crystal	space group	system	theory	remark	result
YSbO3	R3m	-	PBEsol	-	hole mass (harmonic mean over directions) 2.075 m_e
tetragonal Co2NiCu2	No. 107	(110) facet, film 5.2 angstroms in thickness	PBEsol	-	work function 4.83 eV
Zr7TiCo4	Imma	far pair	r2SCAN+SOC	-	density of states within about 0.4 eV of the Fermi level 1.060 states/eV per atom
hexagonal LaPdGa	No. 187	-	PBEsol	-	density of states within about 0.4 eV of the Fermi level 0.763 states/eV per atom
monoclinic Sc5SiSe3S	No. 8	-	AM05	doubtful: it includes the strain energy of another functional's geometry	energy of mixing from Sc5SiSe4 and Sc5SiS4 in the I4/m structure 6.128 meV/atom
C15 TaCo2	-	Mo dopant on a Co site, 1/16 substitution	PET-OMat-S (machine-learned potential)	-	substitution energy 0.67 eV
orthorhombic Nb2AsP	No. 44	(010) facet, film 15.3 angstroms in thickness	r2SCAN	-	work function 4.69 eV
trirutile zinc tantalate	-	-	MACE-MPA-0+D3(BJ) (machine-learned potential)	-	formation energy -2.73 eV per atom
trigonal Ta2W	No. 164	(11-20) facet, film 9.1 angstroms in thickness	r2SCAN+SOC	-	surface energy 2.87 J/m²
CuV2F12	-	isolated sheet	HISS	-	ionization potential 11.63 eV
Fr2AgGaF6	Fm-3m	Cd substituting for Ga, 1 in 4	PBEsol	doubtful	net spin moment of the cell 0.250 μB; largest spin moment on one atom 0.049 μB
magnetite (ferrosoferric oxide)	No. 227	Cl dopant on a Fe site (4-fold site), 1/12 substitution	AM05	doubtful: it includes the strain energy of another functional's geometry	substitution energy 2.95 eV
W2Ga2Al7	-	(010) surface slab, slab thickness of about 12 Å, indexed in the ordered cell, Ga atoms nearest the surface replaced with Pb	LDA (VWN)	-	density of states within about 0.2 eV of the Fermi level 0.466 states/eV per atom
ZrIr2In	P4/mmm	neutral Ir-on-In antisite, 32-atom cell	HSE06	-	density of states within about 0.4 eV of the Fermi level 0.264 states/eV per atom
Ti2WSi2	P4/mbm	-	LDA (VWN)	-	density of states within about 0.4 eV of the Fermi level 0.479 states/eV per atom
triclinic V4AlGa5	No. 1	-	r2SCAN	-	volume 14.3 Å³ per atom
monoclinic Pd4Cu3In2	No. 12	-	optB88-vdW	-	density of states within about 0.2 eV of the Fermi level 0.348 states/eV per atom
hexagonal vanadium diboride	-	-	PBEsol+DMFT	-	largest lasting moment of a d shell in the paramagnet 0.155 μB; largest instantaneous moment of a d shell 1.763 μB
W2MoCrN4	P-6m2	neutral W vacancy, 32-atom cell	r2SCAN	-	density of states within about 0.4 eV of the Fermi level 0.501 states/eV per atom
YCuPb	-	(10-10) film, about 8 Å thick, with Au for the outermost Cu	HSE06	doubtful	density of states within about 0.2 eV of the Fermi level 0.434 states/eV per atom
monoclinic Ga5Al2As6Sb	No. 8	neutral Sb-on-As antisite defect (site 6 of 6), calculated in a cell of 42 atoms	HSE06	-	mean outward shift of the defect site's first shell of neighbours 0.127 Å; largest shift of a host atom 0.130 Å
monoclinic Sr2SnO2S2	No. 12	(010) facet, film 7.6 angstroms in thickness	HSE06	-	electron affinity 2.27 eV
Zr6GeBi2	P-62m	-	PBEsol	-	density of states within about 0.2 eV of the Fermi level 0.511 states/eV per atom; shear modulus (Hill average) 54.33 GPa; Young's modulus (Hill average) 141.0 GPa; elastic constant C11 188.9 GPa; elastic constant C12 93.50 GPa; elastic constant C13 77.15 GPa
monoclinic Sr3Pd2Sn3	No. 12	(010) facet, film 11.7 angstroms in thickness	PBEsol	-	density of states within about 0.2 eV of the Fermi level 0.649 states/eV per atom